Computed values

[DFT-r2SCAN] Ca2Cu3AuAs4 (P-4m2, tetragonal): ε2^inter(3 eV) = 12, ε2^inter(5 eV) = 7.7
[DFT-r2SCAN] MnIn2Ti2S6 (C2/m, monoclinic): plasma frequency ωp = 0.66 eV, vF,rms = 2.23 ×10⁵ m/s, ρλ = 320 ×10⁻¹⁶ Ω m², smallest intraband plasma frequency = 0.36 eV, maximum plasma frequency = 0.90 eV, figure of merit ρλ along the optimal transport axis = 228 ×10⁻¹⁶ Ω m²
[DFT-r2SCAN] YMn4Ga4Al4 (I4/mmm, tetragonal): σ_abs/V for a small spherical nanoparticle in water at λ = 400–700 nm = 14 μm²/μm³, σ_abs/V for a small spherical nanoparticle in water at λ = 700–1350 nm = 6.0 μm²/μm³
[DFT-r2SCAN] CoCu5 (C2/m, monoclinic): volume per atom = 11.4 A^3/atom